Simulation summary

VNiCoGa in F-43m | r²SCAN | theoretical density: 8.261 g/cm3 | average nearest-neighbor distance ⟨dNN⟩: 2.496 angstrom | lattice parameter along the a axis: 5.765 angstrom | average of the 8 shortest interatomic distances from the Ni site: 2.496 angstrom
bromoform (CHBr3) in P63, at 8 GPa | rVV10 (remark: doubtful) | hole effective mass (harmonic mean over directions): 0.756 m_0
Cs2Sc2Bi2S in I4/mmm | rVV10 | average DOS within approximately ±0.2 eV of the Fermi level: 0.297 states/eV per atom
PtTaNbTe6 in Cm | r²SCAN+rVV10 | lattice parameter along the a axis: 13.73 angstrom | lattice constant b: 3.586 angstrom | lattice constant c: 11.27 angstrom | theoretical density: 8.317 g/cm3 | average nearest-neighbor distance ⟨dNN⟩: 2.713 angstrom | angle between the a and c axes of the conventional cell: 117.3 °
MnRu3Al2 in P4/mmm, on the lattice of MnCo3Al2 | GGA-PBEsol | average nearest-neighbor distance ⟨dNN⟩: 2.428 angstrom | average distance from the Ru site to the atoms in its nearest-neighbour shell: 2.567 angstrom
Ta6Pt7 in R-3m | PET-OMat-S (machine-learned potential) | ΔHf: -0.48 eV per atom
ThMn2Si2 in I4/mmm, spins up-up-down | r²SCAN (remark: doubtful) | energy relative to the ferromagnetically initialized state: 1.563 meV per Mn atom
Ga2AlAsN2 in C2221 | rev-vdW-DF2 (remark: doubtful) | hole effective mass (harmonic mean over directions): 0.256 m_0
TiNbV2Pd12 in I4/mmm | GGA-PBEsol | average DOS within approximately ±0.4 eV of the Fermi level: 0.783 states/eV per atom | largest on-site spin moment: 1.649 Bohr magnetons
AsS2 in P-3m1 | GGA-PBEsol | V/N: 19.9 A^3/atom
HgCd3Zn4Te8 in R3m, +3.6% shear strain between [0001] and [1-100] | GGA-PBEsol | conduction-band effective mass: 0.05 m_0
Li3LaAs2 in P-3m1 | HSE | conduction-band effective mass: 0.29 m_0
LaCuOTe (lanthanum copper oxytelluride) in P4/nmm | r²SCAN+D4 (remark: without LO-TO splitting) | ω_max(Γ): 412 1/cm
Ga7AlTeSe7 in P3m1, at 2 GPa | rev-vdW-DF2 | V/N: 24.2 A^3/atom
Mn5Ir4 in I4/mmm | LDA (remark: not the ground state; doubtful) | average DOS within approximately ±0.2 eV of the Fermi level: 0.978 states/eV per atom | spin polarisation in the vicinity of the Fermi level: 6.65 % | largest on-site spin moment: 2.260 Bohr magnetons
CuCo5 in Cmmm | PET-OMat-S (machine-learned potential) (remark: without LO-TO splitting) | ω_max(Γ): 257 1/cm
CrCu5 in C2/m | r²SCAN | average of the 12 shortest interatomic distances from the Cu site: 2.578 angstrom
ScI3 in P63/m, started as P63 | r²SCAN+D3(BJ) | computed Eg (direct): 2.003 eV
Ti3Pd2PtIn3 in P-62m | r²SCAN | net spin moment: 0.25 μB/atom
NaGaS2 in I-42d | GGA-PBEsol | conduction-band effective mass: 0.27 m_0
Zn2InSb2 in I4/mmm, +2.4% biaxial strain in the (110) plane, other dimensions held | vdW-DF-cx | average DOS within approximately ±0.2 eV of the Fermi level: 0.337 states/eV per atom | E_strain: 5.607 meV per atom | avg. in-plane stress (+ = tension): 1.462 GPa
K2TiFCl4 in P4/mmm | r²SCAN | theoretical density: 2.270 g/cm3 | average nearest-neighbor distance ⟨dNN⟩: 2.520 angstrom | lattice parameter along the a axis: 7.282 angstrom | lattice constant c: 3.958 angstrom | average of the 2 shortest interatomic distances from the Ti site: 1.979 angstrom
Cs2PdHg2Cl8 in C2/m, on the lattice of Rb2PdHg2Cl8 | WC (remark: doubtful: it relaxed to a cell whose proportions differ from the given one's by over 8%) | hole effective mass (harmonic mean over directions): 1.671 m_0
Hf2ZrSiO8 in P-42m | LAK (remark: doubtful) | hole effective mass (harmonic mean over directions): 3.315 m_0
Tl4SSe in C2/m, -2.4% biaxial strain in the (010) plane | HSE03 | average DOS within approximately ±0.2 eV of the Fermi level: 0.055 states/eV per atom
Sn2H2Cl4 in P21/c, at 0.5 GPa | GLLB-SC | hole effective mass (harmonic mean over directions): 1.747 m_0
Y3CoZn2 in P4/mmm | GGA-PBEsol (remark: doubtful) | average DOS within approximately ±0.2 eV of the Fermi level: 0.777 states/eV per atom
Rh3Co in P63/mmc | PET-OMat-S (machine-learned potential) | bulk modulus: 216 GPa
Se in R-3m, at 2 GPa | HSEsol | computed energy band gap: 0.00 eV [measured: Se (grey selenium) at ambient pressure: band gap 1.8 eV (300 K)]
AsH4Br in P4/nmm | rev-vdW-DF2 | V/N: 13.7 A^3/atom
CrNi3 in Pmmm, +0.5% biaxial strain in the (001) plane | LDA | net spin moment: 0.00 μB/atom
Y2CoPt in P4/mmm | HSE | polycrystalline shear wave velocity: 2.304 km s⁻¹ | Debye temperature from elastic constants: 278.1 K